Calculated properties

| Compound | Space group | System | Functional | Remark | Result |
|---|---|---|---|---|---|
| (10-11)-oriented TaN surface | P-62m, hexagonal | ε-phase structure, 17.1 Å slab, relaxed in the 1×1 cell, cut between atomic planes 0.53 Å apart, with N outermost on both sides, for the N atom 0.83 Å below the outermost atom | r2SCAN | r2SCAN probably overstates the clean faces' magnetism | vertical shift from the bulk lattice site (positive towards the vacuum) 0.02 Å; in-plane shift Δr_∥ from the bulk lattice site 0.06 Å; Bader charge -1.65 e; shortest nitrogen-tantalum distance 2.012 Å |
| Co | Fm-3m, cubic | B-steps, running along a close-packed direction with triangular microfacets, on the (111) surface, 7-fold coordinated Co atom (neighbors within 2.94 Å) on the stepped (553) surface with 9.2 Å wide terraces and unreconstructed single-layer steps | PBEsol | - | z − z_bulk (z along the outward normal of the vicinal surface) -0.11 Å; average bond length change relative to bulk -2.2 %; centroid of the occupied d-projected DOS with respect to E_F -2.00 eV; magnetic moment on the atom 1.80 μ_B |
| RhSi | P213 | (110) surface, B20 structure, 16.6 Å slab, relaxed in the 1×1 cell, cut between atomic planes 0.44 Å apart, with Si outermost on both sides, for the outermost Si atom | r2SCAN | - | vertical shift from the bulk lattice site (positive towards the vacuum) -0.13 Å; in-plane shift Δr_∥ from the bulk lattice site 0.12 Å; Bader charge 0.60 e; shortest silicon-rhodium distance 2.388 Å |
| (101)-oriented PtSi surface | Pnma, orthorhombic | MnP structure type, b < a < c setting, 16.3 Å thick slab, 1×1 relaxation cell, cut across an interplanar spacing of 0.78 Å, both faces Si-terminated, for the Pt atom 2.22 Å beneath the outermost atom | r2SCAN | in r2SCAN the structure is unstable, or nearly so, even before it's strained | vertical shift from the bulk lattice site (positive towards the vacuum) -0.03 Å; in-plane shift Δr_∥ from the bulk lattice site 0.01 Å; Bader charge -1.24 e; shortest platinum-silicon distance 2.409 Å |
| Ta | Im-3m, cubic | kink in a step parallel to the [001] direction on the (110) facet, non-reconstructed (14 7 -1) vicinal slab, 11.5 Å kink separation, 7.0 Å terrace width, mean for 10-coordinate tantalum atoms counting bonds up to 3.41 Å | PBEsol | - | z − z_bulk (z along the outward normal of the vicinal surface) -0.03 Å; average bond length change relative to bulk -1.2 %; centroid of the occupied d-projected DOS with respect to E_F -1.62 eV |
| ZrO2 | P42/nmc | (101) surface, tetragonal structure, 17.8 Å slab, relaxed in the 1×1 cell, cut between atomic planes 1.17 Å apart, with O outermost on both sides, for the Zr atom 0.82 Å below the outermost atom | r2SCAN | - | vertical shift from the bulk lattice site (positive towards the vacuum) 0.01 Å; in-plane shift Δr_∥ from the bulk lattice site 0.11 Å; Bader charge 2.65 e; shortest zirconium-oxygen distance 2.043 Å |
| (001)-oriented PdSi surface | Pnma, orthorhombic | MnP structure type, b < a < c setting, 18.4 Å thick slab, 1×1 relaxation cell, cut across an interplanar spacing of 0.89 Å, both faces Si-terminated, for the Pd atom 0.72 Å beneath the outermost atom | r2SCAN | - | vertical shift from the bulk lattice site (positive towards the vacuum) -0.10 Å; in-plane shift Δr_∥ from the bulk lattice site 0.07 Å; Bader charge -0.75 e; shortest palladium-silicon distance 2.417 Å |
| P | Cmce | (001) surface, black-phosphorus-type structure, axes a < c < b, 17.9 Å slab, relaxed in the 1×1 cell, cut between atomic planes 0.76 Å apart, for the P atom 2.09 Å below the outermost atom | r2SCAN+rVV10 | - | vertical shift from the bulk lattice site (positive towards the vacuum) -0.17 Å; in-plane shift Δr_∥ from the bulk lattice site 0.41 Å; Bader charge 0.06 e; nearest-neighbour P-P distance 2.214 Å |
| (100)-oriented ZrSi2 surface | Cmcm, orthorhombic | C49 structure, axes c < a < b, 16.6 Å slab, relaxed in the 1×1 cell, a cut that shares one atomic plane's atoms between the two sides, with 1 Zr and 1 Si per cell outermost on one side and 1 Zr and 3 Si per cell on the other, on the side cut with 1 Zr and 1 Si per cell outermost, for the outermost Si atom | r2SCAN | r2SCAN probably overstates the clean faces' magnetism | vertical shift from the bulk lattice site (positive towards the vacuum) -0.04 Å; in-plane shift Δr_∥ from the bulk lattice site 1.85 Å; Bader charge -0.56 e; nearest-neighbour Si-Si distance 2.265 Å; magnetic moment on the atom 0.00 μ_B |
| TiN | Fm-3m, cubic | close-packed B-type step (triangular microfacet) on the Ti-terminated (111) surface, unreconstructed, one layer high, from the vicinal (332) surface with terraces 13.8 Å wide, lowest-energy edge termination in PBEsol at midway chemical potentials, whose least coordinated atom is Ti with 3 neighbours, with 0.67 more N atoms per period than the crystal and its terraces would have, for the N atom with 4 neighbours within 2.53 Å | PBEsol | - | z − z_bulk (z along the outward normal of the vicinal surface) -0.07 Å; average bond length change relative to bulk -4.5 % |
| (110)-oriented ZrAl3 surface | I4/mmm, tetragonal | D023 structure, 17.0 Å slab, relaxed in the 1×1 cell, a cut that shares one atomic plane's atoms between the two sides, with Al outermost on both sides, for the Al atom 1.07 Å below the outermost atom | r2SCAN | r2SCAN probably overstates the clean faces' magnetism | vertical shift from the bulk lattice site (positive towards the vacuum) 0.11 Å; in-plane shift Δr_∥ from the bulk lattice site 0.02 Å; Bader charge -0.24 e; nearest-neighbour Al-Al distance 2.766 Å |
| (100)-oriented BaSnO3 surface | Pm-3m, cubic | cubic perovskite structure, 16.5 Å slab, relaxed in the 1×1 cell, cut between atomic planes 2.07 Å apart, with Ba and O outermost on one side and Sn and O on the other, on the side cut with Sn and O outermost, for the outermost O atom | r2SCAN | may depend on the slab's thickness | vertical shift from the bulk lattice site (positive towards the vacuum) -0.03 Å; in-plane shift Δr_∥ from the bulk lattice site 0.00 Å; Bader charge -1.28 e; shortest oxygen-tin distance 2.067 Å |